Task: estimate the r2SCAN + SOC result for hole-type charge carriers in ordered Bi₂Se₁.₅S₁.₅ [Pmc2₁, #26] (remark: The undoped crystal's own electrons and holes change the coefficient by 10 μV/K or more up to 10¹⁹ per cm³ at 900 K, and the second set's often at heavier doping and lower temperature too. Those values hang on the gap, and on giving electrons and holes the same relaxation time. r2SCAN usually makes a gap too narrow. HSE06 gives these bands a gap of 1.11 eV).
Answer: Seebeck coefficient α for a doping density of 1e+18/cm³ at 900 K 104 μV/K

Task: estimate the r2SCAN + SOC result for holes in Sr5Ta4O15 [P-3c1] (remark: The holes are so heavy that they may hop rather than move in bands, which the calculation assumes).
Answer: Seebeck coefficient α for a doping density of 1e+18/cm³ at 900 K 881 μV/K, Seebeck coefficient α for a doping density of 1e+19/cm³ at 900 K 683 μV/K, Seebeck coefficient α for a doping density of 1e+20/cm³ at 900 K 484 μV/K and Seebeck coefficient α for a doping density of 1e+21/cm³ at 900 K 286 μV/K

Task: estimate the r2SCAN + SOC result for electrons in MgSb4Te7 [P-3m1] (remark: The undoped crystal's own electrons and holes change the coefficient by 10 μV/K or more up to 10¹⁸ per cm³ at 300 K, up to 10¹⁹ at 600 K and up to 10¹⁹ at 900 K, and the second set's often at heavier doping and lower temperature too. Those values hang on the gap, and on giving electrons and holes the same relaxation time. r2SCAN can close a real gap. HSE06 gives these bands a gap of 0.12 eV).
Answer: Seebeck coefficient α for a doping density of 1e+18/cm³ at 900 K -12 μV/K and Seebeck coefficient α for a doping density of 1e+19/cm³ at 900 K -51 μV/K

Q: What does r2SCAN + SOC give for electrons in AgSnAsTe3 [P21/m] (remark: The undoped crystal's own electrons and holes change the coefficient by 10 μV/K or more up to 10¹⁹ per cm³ at 600 K and up to 10²⁰ at 900 K, and the second set's often at heavier doping and lower temperature too. Those values hang on the gap, and on giving electrons and holes the same relaxation time. r2SCAN usually makes a gap too narrow. HSE06 gives these bands a gap of 0.53 eV)?
A: The Seebeck coefficient α for a doping density of 1e+18/cm³ at 900 K is -97 μV/K.

Q: What does r2SCAN + SOC give for electrons as charge carriers in As2 Ge4 Te7 [R-3m, #166] (remark: The undoped crystal's own electrons and holes change the coefficient by 10 μV/K or more up to 10¹⁹ per cm³ at 300 K, up to 10²⁰ at 600 K and up to 10²⁰ at 900 K, and the second set's often at heavier doping and lower temperature too. Those values, of which some even have their sign reversed, hang on the gap, and on giving electrons and holes the same relaxation time. r2SCAN can close a real gap)?
A: The Seebeck coefficient α for a doping density of 1e+18/cm³ at 900 K is 59 μV/K, the Seebeck coefficient α for a doping density of 1e+19/cm³ at 900 K is 43 μV/K and the Seebeck coefficient α for a doping density of 1e+21/cm³ at 900 K is -135 μV/K.

Task: estimate the HSE06 + SOC result for hole-type charge carriers in Ba1 Nb2 O11 P2 [R-3c, #167] (remark: The holes are so heavy that they may hop rather than move in bands, which the calculation assumes).
Answer: Seebeck coefficient α for a doping density of 1e+18/cm³ at 900 K 847 μV/K, Seebeck coefficient α for a doping density of 1e+19/cm³ at 900 K 648 μV/K, Seebeck coefficient α for a doping density of 1e+20/cm³ at 900 K 450 μV/K and Seebeck coefficient α for a doping density of 1e+21/cm³ at 900 K 254 μV/K

Q: What does HSE06 + SOC give for hole-type charge carriers in calcium zirconium oxide CaZrO₃ [Cmcm, #63]?
A: The Seebeck coefficient α for a doping density of 1e+18/cm³ at 900 K is 884 μV/K, the Seebeck coefficient α for a doping density of 1e+19/cm³ at 900 K is 686 μV/K, the Seebeck coefficient α for a doping density of 1e+20/cm³ at 900 K is 488 μV/K and the Seebeck coefficient α for a doping density of 1e+21/cm³ at 900 K is 292 μV/K.

Task: estimate the HSE06 + SOC result for hole-type charge carriers in MgZn2-type HfAl₂.
Answer: Seebeck coefficient α for a doping density of 1e+18/cm³ at 900 K -2 μV/K, Seebeck coefficient α for a doping density of 1e+19/cm³ at 900 K -2 μV/K and Seebeck coefficient α for a doping density of 1e+20/cm³ at 900 K 1 μV/K

Task: estimate the r2SCAN + SOC result for electrons as charge carriers in Aurivillius-phase Bi₂W₂O₉ [Pbcn, #60].
Answer: Seebeck coefficient α for a doping density of 1e+18/cm³ at 900 K -702 μV/K, Seebeck coefficient α for a doping density of 1e+19/cm³ at 900 K -504 μV/K, Seebeck coefficient α for a doping density of 1e+20/cm³ at 900 K -308 μV/K and Seebeck coefficient α for a doping density of 1e+21/cm³ at 900 K -137 μV/K

Task: estimate the HSE06 + SOC result for electrons as charge carriers in BaCl₂·H₂O [Pnma, #62].
Answer: Seebeck coefficient α for a doping density of 1e+18/cm³ at 900 K -547 μV/K, Seebeck coefficient α for a doping density of 1e+19/cm³ at 900 K -352 μV/K, Seebeck coefficient α for a doping density of 1e+20/cm³ at 900 K -179 μV/K and Seebeck coefficient α for a doping density of 1e+21/cm³ at 900 K -74 μV/K

Q: What does HSE06 + SOC give for electrons as charge carriers in barium nickel oxide Ba₂Ni₃O₈ [C2/m, #12]?
A: The Seebeck coefficient α for a doping density of 1e+18/cm³ at 900 K is -821 μV/K, the Seebeck coefficient α for a doping density of 1e+19/cm³ at 900 K is -623 μV/K, the Seebeck coefficient α for a doping density of 1e+20/cm³ at 900 K is -425 μV/K and the Seebeck coefficient α for a doping density of 1e+21/cm³ at 900 K is -231 μV/K.

Q: What does HSE06 + SOC give for hole-type charge carriers in Cu2 Ge1 O3 [Cc, #9]?
A: The Seebeck coefficient α for a doping density of 1e+18/cm³ at 900 K is 797 μV/K, the Seebeck coefficient α for a doping density of 1e+19/cm³ at 900 K is 605 μV/K, the Seebeck coefficient α for a doping density of 1e+20/cm³ at 900 K is 407 μV/K and the Seebeck coefficient α for a doping density of 1e+21/cm³ at 900 K is 211 μV/K.

Task: estimate the HSE06 + SOC result for hole-type charge carriers in Bi2Te3-type In₂Te₃.
Answer: Seebeck coefficient α for a doping density of 1e+18/cm³ at 900 K 8 μV/K, Seebeck coefficient α for a doping density of 1e+19/cm³ at 900 K 8 μV/K and Seebeck coefficient α for a doping density of 1e+20/cm³ at 900 K 9 μV/K

Q: What does HSE06 + SOC give for electrons as charge carriers in Br2 H1 La1 [P6₃/mmc, #194]?
A: The Seebeck coefficient α for a doping density of 1e+18/cm³ at 900 K is -750 μV/K, the Seebeck coefficient α for a doping density of 1e+19/cm³ at 900 K is -552 μV/K, the Seebeck coefficient α for a doping density of 1e+20/cm³ at 900 K is -360 μV/K and the Seebeck coefficient α for a doping density of 1e+21/cm³ at 900 K is -203 μV/K.

Q: What does r2SCAN + SOC give for hole-type charge carriers in S2 Sb2 Se1 [R-3m, #166] (remark: The undoped crystal's own electrons and holes change the coefficient by 10 μV/K or more up to 10¹⁸ per cm³ at 600 K and up to 10¹⁹ at 900 K, and the second set's often at heavier doping and lower temperature too. Those values, of which some even have their sign reversed, hang on the gap, and on giving electrons and holes the same relaxation time. r2SCAN usually makes a gap too narrow. HSE06 gives these bands a gap of 0.76 eV)?
A: The Seebeck coefficient α for a doping density of 1e+18/cm³ at 900 K is -5 μV/K.

Task: estimate the r2SCAN + SOC result for holes in TaNiTe5 [Cmcm] (remark: The undoped crystal's own electrons and holes change the coefficient by 10 μV/K or more up to 10²¹ per cm³ at 300 K, up to 10²¹ at 600 K and up to 10²¹ at 900 K, and the second set's often at heavier doping and lower temperature too. Those values, of which some even have their sign reversed, hang on the overlap, and on giving electrons and holes the same relaxation time. r2SCAN can close a real gap. HSE06 gives these bands no gap).
Answer: Seebeck coefficient α for a doping density of 1e+18/cm³ at 900 K -5 μV/K, Seebeck coefficient α for a doping density of 1e+19/cm³ at 900 K -5 μV/K, Seebeck coefficient α for a doping density of 1e+20/cm³ at 900 K -5 μV/K and Seebeck coefficient α for a doping density of 1e+21/cm³ at 900 K -3 μV/K

Task: estimate the HSE06 + SOC result for hole-type charge carriers in La4 N4 O1 Sr1 [I4/m, #87].
Answer: Seebeck coefficient α for a doping density of 1e+18/cm³ at 900 K 752 μV/K, Seebeck coefficient α for a doping density of 1e+19/cm³ at 900 K 574 μV/K, Seebeck coefficient α for a doping density of 1e+20/cm³ at 900 K 377 μV/K and Seebeck coefficient α for a doping density of 1e+21/cm³ at 900 K 191 μV/K

Task: estimate the HSE06 + SOC result for holes in Cd4ZnO5 [R3m].
Answer: Seebeck coefficient α for a doping density of 1e+18/cm³ at 900 K 646 μV/K, Seebeck coefficient α for a doping density of 1e+19/cm³ at 900 K 590 μV/K, Seebeck coefficient α for a doping density of 1e+20/cm³ at 900 K 395 μV/K and Seebeck coefficient α for a doping density of 1e+21/cm³ at 900 K 211 μV/K

Task: estimate the r2SCAN + SOC result for hole-type charge carriers in cobalt gold sulfide CoAuS₂ [P6₃/mmc, #194] (remark: The undoped crystal's own electrons and holes change the coefficient by 10 μV/K or more up to 10¹⁹ per cm³ at 600 K and up to 10²⁰ at 900 K, and the second set's often at heavier doping and lower temperature too. Those values, of which some even have their sign reversed, hang on the gap, and on giving electrons and holes the same relaxation time. r2SCAN usually makes a gap too narrow. HSE06 gives these bands a gap of 1.17 eV).
Answer: Seebeck coefficient α for a doping density of 1e+18/cm³ at 900 K -164 μV/K and Seebeck coefficient α for a doping density of 1e+19/cm³ at 900 K -73 μV/K

Task: estimate the HSE06 + SOC result for electrons in LaSc(BO3)2 [R-3].
Answer: Seebeck coefficient α for a doping density of 1e+18/cm³ at 900 K -783 μV/K, Seebeck coefficient α for a doping density of 1e+19/cm³ at 900 K -585 μV/K, Seebeck coefficient α for a doping density of 1e+20/cm³ at 900 K -387 μV/K and Seebeck coefficient α for a doping density of 1e+21/cm³ at 900 K -193 μV/K

Q: What does HSE06 + SOC give for hole-type charge carriers in Li-Pb compound Li₈Pb₃ [R-3m, #166]?
A: The Seebeck coefficient α for a doping density of 1e+21/cm³ at 900 K is 5 μV/K.

Q: What does HSE06 + SOC give for electrons as charge carriers in yttrium platinum germanide YPtGe₂ [Immm, #71]?
A: The Seebeck coefficient α for a doping density of 1e+21/cm³ at 900 K is 9 μV/K.

Task: estimate the HSE06 + SOC result for electrons as charge carriers in F2 S3 Sn1 Sr2 [Pnma, #62].
Answer: Seebeck coefficient α for a doping density of 1e+18/cm³ at 900 K -621 μV/K, Seebeck coefficient α for a doping density of 1e+19/cm³ at 900 K -423 μV/K, Seebeck coefficient α for a doping density of 1e+20/cm³ at 900 K -234 μV/K and Seebeck coefficient α for a doping density of 1e+21/cm³ at 900 K -85 μV/K

Q: What does HSE06 + SOC give for electrons as charge carriers in As2 Ba5 O1 S1 [Cmc2₁, #36]?
A: The Seebeck coefficient α for a doping density of 1e+21/cm³ at 900 K is -50 μV/K.